Q: What does r2SCAN give for Al2AuPtSr (space group P4/nmm, no. 129)?
A: The N(EF) including spin-orbit coupling is 0.49 per eV per atom.

Q: What does r2SCAN give for Pt2Zn (space group P2/m)?
A: The imaginary dielectric function ε2 (interband only) at 3 eV is 11 and the imaginary dielectric function ε2 (interband only) at 5 eV is 5.9.

Q: What does r2SCAN give for CuAl (space group Pnma)?
A: The Cu 3d contribution to N(EF) in states per eV per Cu atom is 0.058 and the Al 3p contribution to N(EF) in states per eV per Al atom is 0.20.

Task: estimate the r2SCAN result for PdPt4W (space group Pmmm, no. 47).
Answer: plasma frequency ωp 5.35 eV, vF,rms 4.94 ×10⁵ m/s, ρ0λ product 9.25 ×10⁻¹⁶ Ω m², smallest principal plasma frequency 3.25 eV, maximum plasma frequency 7.40 eV and product of resistivity and electron mean free path along the most favourable axis 5.09 ×10⁻¹⁶ Ω m²

Q: What does r2SCAN+U give for La2MgCoO6 (space group R-3)?
A: The modulus of rigidity (G) is 70.8 GPa, the elastic modulus (E) is 186 GPa, the Poisson's ratio ν is 0.31, the ρ is 6.62 g/cm^3, the K is 166 GPa and the AU is 0.42.

Q: What does r2SCAN+rVV10 give for C6H8Cl2N2Pt (space group P2/c, no. 13)?
A: The closest N–H contact distance is 1.02 Å, the closest H–C contact distance is 1.08 Å, the dNN(C–C) is 1.38 Å, the closest N–Pt contact distance is 2.03 Å and the closest Pt–Cl contact distance is 2.33 Å.

Q: What does r2SCAN+U give for Cu2O6RhTe (space group P-1, no. 2)?
A: The E_VBM − E_VBM(opposite spin) is 0.19 eV and the opposite-spin CBM relative to the overall CBM is 0.68 eV.

Task: estimate the r2SCAN result for the 99Ru Mössbauer spectrum of BaCoRuO6 (space group P312).
Answer: Ru isomer shift δ (vs. Ru metal) 0.40 mm/s, Mössbauer quadrupole coupling of ruthenium -0.48 mm/s, electric field gradient Vzz at Ru -6.16 ×10²¹ V/m² and asymmetry parameter of the electric field gradient at Ru 0.00

Task: estimate the r2SCAN result for BaMg3O14P4 (space group P2_1/c, no. 14).
Answer: mean Bader effective charge QB of Ba 1.70 e, mean Bader effective charge QB of Mg 1.79 e, mean Bader effective charge QB of P 3.88 e and mean Bader effective charge QB of O -1.61 e

Task: estimate the r2SCAN result for Ga3RhSc8 (space group P6_3mc, no. 186).
Answer: closest Sc–Rh contact distance 2.58 Å and closest Sc–Ga contact distance 2.75 Å

Q: What does r2SCAN give for AuCa5Pt4 (space group P4/mmm, no. 123)?
A: The closest Ca–Pt contact distance is 2.98 Å and the closest Ca–Au contact distance is 3.14 Å.

Q: What does r2SCAN+rVV10 shifted to the HSE06 gap give for K3Se4U (space group P2/c, no. 13)?
A: The computed E_onset − Eg is 0.17 eV, the direct absorption onset at α = 10 μm⁻¹ is 2.60 eV, the direct absorption coefficient at 589 nm is 0.00 per μm and the theoretical maximum power conversion efficiency of a 0.5 μm thick solar cell from direct absorption is 14.4 %.